the Si adatom on Mo/Si-terminated C11b MoSi2(103), ideal cut by r²SCAN (remark: not checked against measurements; may include the magnetism of the slab's underside; this ideal face wouldn't be stable in equilibrium) => harmonic TST attempt frequency for the hop across [010] 11 THz, size of the imaginary frequency along the reaction coordinate at the transition state, jump across [010] 4.8 THz